First-principles data

Formula	Space group	System	Method	Remark	Result
beta-Ga2O3	C2/m	S on O's site	DFT-HSE06	S_O(+4) may not be converged; the host may rearrange around S_O(+4)	total magnetic moment in charge state +4 0 Bohr magnetons
Er2Ru3Ge5	Ibam, orthorhombic	(110) face, terminated by half a plane of Er, with 2 Ge beneath	DFT-r2SCAN	-	work function 4.22 eV
wurtzite zinc telluride	-	H_i center	DFT-HSE06	-	(+1/−1) thermodynamic transition level above the valence band edge 1.02 eV; (+1/−1) thermodynamic transition level below the conduction band edge 1.33 eV
Cu2O3	Fdd2	V on Cu's site	r2SCAN with HSE06 band edges	further charges may be stable	number of unpaired electrons in the +2 charge state 0.00; number of unpaired electrons in the +1 charge state 1
Be2Ge2AsP3	C2, monoclinic	O_P center, Wyckoff position 2b at (0, 0.78, 0.5)	DFT-HSE06	-	(+1/0) thermodynamic transition level above the valence band edge 0.26 eV; (+1/0) thermodynamic transition level below the conduction band edge 1.23 eV; (0/−1) thermodynamic transition level above the valence band edge 0.88 eV; (0/−1) thermodynamic transition level below the conduction band edge 0.61 eV
K2AgSbS4	Pnn2, orthorhombic	F_S center, 4c site (0.04, 0.8, 0.32)	DFT-HSE06	-	(+1/−1) thermodynamic transition level above the valence band edge 0.93 eV; (+1/−1) thermodynamic transition level below the conduction band edge 1.28 eV
BaYMn2O5	P4/nmm, tetragonal	neutral V_Ba center, Ba-rich	r2SCAN+U	-	unrelaxed formation energy E_f 6.52 eV; change in net magnetic moment 0.0 Bohr magnetons
VOF3 (vanadyl trifluoride)	P21/c, monoclinic	(001) face, F-terminated, with O beneath, from the bulk band edges	DFT-HSE06	-	ionization energy 11.22 eV